Simulation summary

a-HfAl₂O₅, reaction Al-O + HCl → Al-Cl + H-O of one molecule with one Al-O bond, post-reaction configuration for one typical 1.85 Å bond, original first shell of the attacked Al: 4 O, of the leaving O: 3 Al at 119° and 121° to the bond
functional: r²SCAN+rVV10
remark: a learned potential made the glass; other bonds change too; the molecule falls apart with no barrier
internuclear distance r between the attacked aluminum and the leaving oxygen: 3.42 Å
separation between the Al under attack and the incoming molecule's Cl: 2.29 Å
separation of the migrating hydrogen from the molecule-derived chlorine: 1.96 Å
interatomic distance between the departing O and the migrating H: 0.98 Å

a-LaAlO₃, reaction Al-O + CH3OH → Al-OCH3 + H-O of one molecule with one Al-O bond, at one 1.75 Å bond picked as typical, with the attacked Al bonded to 4 O, and the leaving O to 2 Al and 2 La at angles of 85°, 121° and 126° to the bond, with the molecule beside it, before it reacts
functional: r²SCAN+rVV10
remark: a learned potential made the glass; other bonds change too
internuclear distance r between the attacked aluminum and the leaving oxygen: 1.75 Å
separation between the Al under attack and the incoming molecule's O: 3.00 Å
separation of the migrating hydrogen from the molecule-derived oxygen: 1.03 Å
interatomic distance between the departing O and the migrating H: 1.47 Å